* C DB (C3≡C•, central C on a top-layer Si site) near the SiO<sub>2</sub>/4H-SiC interface (polar faces, model 4), 0.9 Å into the 4H-SiC from interface 1, the Si face, (0001), of 4H-SiC against SiO2, total charge 0, reaction: C-Cl + H2O → C-OH + HCl: RPBE (remark: one path at one site in one model; an end point may not be fully relaxed; the path dips below its start; not checked against measurements) initial state (IS) energy with the noninteracting neutral passivated defect and H<sub>2</sub>O gas molecule as the reference 1.17 eV